* tetragonal CsRbMg₂P₂ in P4mm, no. 99: DFT-LDA (remark: doubtful: the result may owe much to the strain of another method's geometry) conduction-band effective mass 0.16 m_e
* monoclinic barium indium oxide (Ba₂In₂O₅) in C2/m, no. 12: optB86b-vdW conduction-band effective mass 0.30 m_e
* Sb2S2Te in R3m: HSE06+D3(BJ) (remark: doubtful: the k-points may have missed a band edge, or a crossing of bands) conduction-band effective mass 1.70 m_e
* triclinic SrPb₂O₂BrCl in P1̄, no. 2: r2SCAN+rVV10 conduction-band effective mass 0.54 m_e
* orthorhombic Fr₃KCl₄ in Cmmm, no. 65: DFT (r2SCAN) conduction-band effective mass 0.39 m_e
* cubic CsVN₂ in Fd3̄m, no. 227: optB86b-vdW conduction-band effective mass 0.21 m_e
* monoclinic BaSeP₂O₈ in C2/m, no. 12: DFT (PBEsol) (remark: doubtful) conduction-band effective mass 1.00 m_e
* Y2TeSe2 in C2/m: DFT (PBEsol) conduction-band effective mass 0.31 m_e
* monoclinic SrAu₂SnSe₂S₂ in C2, no. 5: MVS conduction-band effective mass 0.40 m_e
* hexagonal disodium diselenide (NaSe) in P6₃/mmc, no. 194: DFT (PBEsol) conduction-band effective mass 0.22 m_e
* orthorhombic Sr₂Ca₂SO₃ in Imm2, no. 44: DFT (PBEsol) conduction-band effective mass 0.49 m_e
* trigonal GaSiO₃ in P3̄1m, no. 162: SCAN+rVV10 conduction-band effective mass 0.39 m_e
* tetragonal CsTl₂NbTe₄ in I4̄2m, no. 121: HLE16 (remark: doubtful) conduction-band effective mass 1.77 m_e
* rhombohedral Ga₂SnI₆ in R3, no. 146, two-dimensional (2D) nanosheet, 1L nanosheet: DFT-LDA conduction-band effective mass 0.51 m_e
* monoclinic CaTlBr₃ in P2₁/m, no. 11: DFT (r2SCAN) conduction-band effective mass 0.62 m_e
* triclinic H₃CdSI₃ in P1, no. 1: r2SCAN+D3(BJ) conduction-band effective mass 0.29 m_e
* VFe4AlSi2 in R-3m: WC (remark: doubtful: the gap is so narrow that the bands may be inverted) conduction-band effective mass 1.92 m_e
* rhombohedral Cs₂Rb₃CuSb₂ in R3m, no. 160: DFT (PBEsol) conduction-band effective mass 0.19 m_e
* monoclinic K₂Fe₂AlGaH₁₂ in C2, no. 5: DFT-LDA conduction-band effective mass 1.30 m_e
* monoclinic Cs₄PbGe₃Sb₄ in Cm, no. 8: DFT (r2SCAN) conduction-band effective mass 0.19 m_e
* tetragonal NaZn₂GaO₄ in I4̄2m, no. 121: DFT-LDA conduction-band effective mass 0.24 m_e
* tetragonal Ba₂SrCaO₄ in P4/mmm, no. 123: DFT (r2SCAN) conduction-band effective mass 0.53 m_e
* In2SnSiO6 in P31m: AM05 conduction-band effective mass 0.24 m_e
* Li2YLuS4 in I-4m2: DFT (PBEsol) conduction-band effective mass 0.35 m_e
* Ba3PbO4 in Amm2: rSCAN conduction-band effective mass 0.85 m_e
* monoclinic Mg₂AgGaSeS₃ in Cm, no. 8: DFT (PBEsol) conduction-band effective mass 0.19 m_e
* rhombohedral CdAt₂ in R3̄m, no. 166, two-dimensional (2D) nanosheet, 1L nanosheet: DFT-LDA conduction-band effective mass 0.37 m_e
* trigonal ScSiTe₃ in P3̄1m, no. 162: r2SCAN+D3(BJ) conduction-band effective mass 0.51 m_e
* tetragonal CdInGaGeN₄ in I4̄, no. 82: HSEsol conduction-band effective mass 0.16 m_e
* monoclinic Ga₂Ge₂TeS in P2/m, no. 10: r2SCAN+D3(BJ) conduction-band effective mass 0.15 m_e
* tetragonal Lu₄SnGeTe₂ in I4̄, no. 82: DFT (PBEsol) (remark: doubtful: the gap is so narrow that the bands may be inverted) conduction-band effective mass 0.66 m_e
* triclinic NaLi₃H₁₂Si₈O₂₄ in P1, no. 1: r2SCAN+D3(BJ) conduction-band effective mass 0.51 m_e